An O atom (bonded to 1 In, 1 Ga and 1 Zn at 1.86 to 2.02 Å) in amorphous InGaZnO4 (defect-free, quenched sample 2) was studied in HSE06 on r2SCAN geometries (remark: such values missed their lab check; a learned potential made the glass), where its electric quadrupole coupling constant C_Q of the O-17 nucleus equals 5.34 MHz.